| formula | space group | system | method | remark | result |
|---|---|---|---|---|---|
| monoclinic HfO2 | P2_1/c, no. 14 | titanium-on-hafnium substitution, charge -1, spin 1/2, about C1 symmetry, nucleus: Hf with 7 O at 2.05 to 2.26 Å, 3.4 Å from the atom with the most spin | PBEsol on HSE06 geometries | hardly checked against measurements for such a metal; the isotropic part lacks core polarization | A_iso(¹⁷⁷Hf) 11.0 MHz; b(¹⁷⁷Hf) in A∥ = a + 2b 0.21 MHz |
| H interstitial near the amorphous SiO2/amorphous InGaZnO4 interface | - | 0.9 Å into the amorphous InGaZnO4 from interface 1, bonded to 1 O at charge +1, bonded to 2 Ga at charge -1 | TASK | one site in one model; one charge is only metastable; the glass itself may hold the carrier; the same calculation in HSE06 missed its lab check | (+1/-1) charge transition level above the a-InGaZnO4 VBM 2.76 eV |
| bare Ru(0001) | - | reaction Ru(tmm)(CO)3 → Ru(tmm)(CO)2* + CO* (Ru(tmm)(CO)3 = tricarbonyl(trimethylenemethane)ruthenium) at a full inhibitor layer of benzenethiol (bound by PhSH → C6H5* + S* + ½ H2; 1.9 per nm²), 1.57 nm² cell | r2SCAN+rVV10 | not checked against measurements; the inhibitors move aside, over an unknown barrier | reaction energy before product desorption, relative to the separated reactants -1.25 eV |
| Al(CH3CH(CH2)CH3)Br2 adsorbed on Al/Sc-terminated Al3Sc(111) | - | - | r2SCAN+rVV10//rev-vdW-DF2 | the same calculation in rev-vdW-DF2 missed its lab check | adsorbate binding energy (negative = attractive) -2.15 eV; formation energy taking Al(s), HBr(g), CH4(g) and H2(g) as the reference states -1.52 eV |